Calculated properties

Crystal	Case	Functional	Remark	Result
thermal atomic layer deposition of TiAl on Al-terminated γ-TiAl(110) using Ti(CH3CH(CH3)O)4 followed by Al(CH3)2Cl and then H2	doses: 10 Pa for 2 s then 100 Pa for 10 s then 100 Pa for 10 s, with 5 s purges	a mean-field microkinetic model on optB88-vdW//rev-vdW-DF2 (worse than guessing on published processes)	this model missed its lab check; the model has no sink for the precursor's carbon, so any that stays limits growth; some by-products' volatility is assumed; saturation is unsure, as dense layers rebuild the surface; the cycles deposit an excess of the co-reactant's metal, with solid Al2O3 favoured; the co-reactant alone keeps depositing its own metal	net Al deposition per ALD cycle at 400 °C 9.2 atoms/nm²; net Ti deposition per ALD cycle at 400 °C 0.00 atoms/nm²
thermal ALD cycle Ru(CO)5 → purge → AlCl3 → purge → H2 → purge for RuAl on the Al-terminated (100) surface of RuAl	doses: 10 Pa for 2 s then 100 Pa for 10 s then 100 Pa for 10 s, with 5 s purges	a mean-field microkinetic model on optB88-vdW//rev-vdW-DF2 (worse than guessing on published processes)	this model missed its lab check; growth from the precursor alone may be false; the model has no sink for the precursor's carbon, so any that stays limits growth; no growth of RuAl, with solid C favoured; that may be false, as this functional puts deposition too far uphill	net Al deposition per ALD cycle at 100 °C 0.00 atoms/nm²; net Ru deposition per ALD cycle at 100 °C 0.00 atoms/nm²; net Al deposition per ALD cycle at 200 °C 0.00 atoms/nm²; net Ru deposition per ALD cycle at 200 °C 0.00 atoms/nm²
thermal ALD of CuAl2 on Al-terminated θ-CuAl2(001) from Cu(acac)2, then Al(N(CH3)2)3, then H2	doses: 10 Pa for 2 s then 100 Pa for 10 s then 100 Pa for 10 s, with 5 s purges, acac: acetylacetonate	a mean-field microkinetic model on RPBE//rev-vdW-DF2 (worse than guessing on published processes)	this model missed its lab check; the precursor already loosens a ligand as it lands; the model has no sink for the precursor's carbon, so any that stays limits growth; saturation is unsure, as dense layers rebuild the surface; no growth of CuAl2, with solid Al2O3 favoured; that may be false, as this functional puts deposition too far uphill	net Al deposition per ALD cycle at 300 °C 0.00 atoms/nm²; net Cu deposition per ALD cycle at 300 °C 0.00 atoms/nm²; net Al deposition per ALD cycle at 400 °C 0.00 atoms/nm²; net Cu deposition per ALD cycle at 400 °C 0.00 atoms/nm²
IrAl-on-IrAl(110) ALD (thermal, Al/Ir-terminated starting surface, Ir(CH2CHCH2)3 → Al(N(CH3)2)3 → H2)	doses: 10 Pa for 2 s then 100 Pa for 10 s then 100 Pa for 10 s, with 5 s purges	a mean-field microkinetic model on optB88-vdW//rev-vdW-DF2 (worse than guessing on published processes)	this model missed its lab check; the model has no sink for the precursor's carbon, so any that stays limits growth; no growth of IrAl, with solid AlN favoured; that may be false, as this functional puts deposition too far uphill	net Al deposition per ALD cycle at 100 °C 0.00 atoms/nm²; net Ir deposition per ALD cycle at 100 °C 0.00 atoms/nm²
thermal ALD of Al3Ti on Al-terminated Al3Ti(110) from Ti(N(CH3)2)2Cl2, then Al(CH3)3	doses: 10 Pa for 2 s then 100 Pa for 10 s, with 5 s purges	a mean-field microkinetic model on RPBE//rev-vdW-DF2 (worse than guessing on published processes)	this model missed its lab check; growth from the precursor alone may be false; the model has no sink for the precursor's carbon, so any that stays limits growth; saturation is unsure, as dense layers rebuild the surface; the cycles deposit an excess of the co-reactant's metal, with solid C favoured; the co-reactant alone keeps depositing its own metal	net Al deposition per ALD cycle at 400 °C 5.2 atoms/nm²; net Ti deposition per ALD cycle at 400 °C 0.00 atoms/nm²
thermal ALD process for CoAl with Co(CO)3(NO) as the first precursor and Al(C2H5)3 as the second reactant on Al- and Co-co-terminated CoAl(110)	doses: 10 Pa for 2 s then 100 Pa for 10 s, with 5 s purges	a mean-field microkinetic model on RPBE//rev-vdW-DF2 (worse than guessing on published processes)	this model missed its lab check; growth from the precursor alone may be false; the model has no sink for the precursor's carbon, so any that stays limits growth; saturation is unsure, as dense layers rebuild the surface; no growth of CoAl, with solid AlN favoured; that may be false, as this functional puts deposition too far uphill; not yet steady	net Al deposition per ALD cycle at 100 °C 0.00 atoms/nm²; net Co deposition per ALD cycle at 100 °C 0.0082 atoms/nm²; net Al deposition per ALD cycle at 200 °C 0.00 atoms/nm²; net Co deposition per ALD cycle at 200 °C 0.049 atoms/nm²
three-pulse thermal ALD process for NiAl with Ni(CH2CHCH2)2 first, AlI3 second and H2 third on Al- and Ni-co-terminated NiAl(110)	doses: 10 Pa for 2 s then 100 Pa for 10 s then 100 Pa for 10 s, with 5 s purges	a mean-field microkinetic model on rev-vdW-DF2 (worse than guessing on published processes)	this model missed its lab check; growth from the precursor alone may be false; the model has no sink for the precursor's carbon, so any that stays limits growth; self-limited growth, off the film's composition, with solid C favoured	net Al deposition per ALD cycle at 200 °C 0.049 atoms/nm²; net Ni deposition per ALD cycle at 200 °C 0.77 atoms/nm²
thermal ALD of RhAl on Al/Rh-terminated RhAl(110) from [RhCl(PF3)2]2, then Al(CH3)3	doses: 10 Pa for 2 s then 100 Pa for 10 s, with 5 s purges	a mean-field microkinetic model on r²SCAN+rVV10//rev-vdW-DF2 (worse than guessing on published processes)	this model missed its lab check; growth from the precursor alone may be false; saturation is unsure, as dense layers rebuild the surface; no growth of RhAl, with solid C favoured; that may be false, as this functional puts deposition too far uphill; not yet steady	net Al deposition per ALD cycle at 100 °C 0.00 atoms/nm²; net Rh deposition per ALD cycle at 100 °C 0.00 atoms/nm²
Al3Sc on Al/Sc-terminated Al3Sc(111) (thermal ALD, dosing order: Sc(Me-amd)3, Al(CH3)3, H2)	doses: 10 Pa for 2 s then 100 Pa for 10 s then 100 Pa for 10 s, with 5 s purges, Me-amd: N,N'-dimethylacetamidinate	a mean-field microkinetic model on RPBE//rev-vdW-DF2 (worse than guessing on published processes)	this model missed its lab check; the precursor already loosens a ligand as it lands; the model has no sink for the precursor's carbon, so any that stays limits growth; saturation is unsure, as dense layers rebuild the surface; no growth of Al3Sc; that may be false, as this functional puts deposition too far uphill; the co-reactant alone keeps depositing its own metal; not yet steady	net Al deposition per ALD cycle at 300 °C 0.35 atoms/nm²; net Sc deposition per ALD cycle at 300 °C 0.00 atoms/nm²
thermal ALD of Al3Ta on Al-terminated Al3Ta(110) from Ta((CH3)3CN)(N(CH3)2)3, then Al(CH3CH(CH2)CH3)3	doses: 10 Pa for 2 s then 100 Pa for 10 s, with 5 s purges	a mean-field microkinetic model on r²SCAN+rVV10//rev-vdW-DF2 (worse than guessing on published processes)	this model missed its lab check; growth from the precursor alone may be false; the model has no sink for the precursor's carbon, so any that stays limits growth; saturation is unsure, as dense layers rebuild the surface; the cycles deposit an excess of the co-reactant's metal, with solid AlN favoured; the co-reactant alone keeps depositing its own metal	net Al deposition per ALD cycle at 200 °C 190 atoms/nm²; net Ta deposition per ALD cycle at 200 °C 0.00 atoms/nm²; net Al deposition per ALD cycle at 300 °C 30000 atoms/nm²; net Ta deposition per ALD cycle at 300 °C 0.061 atoms/nm²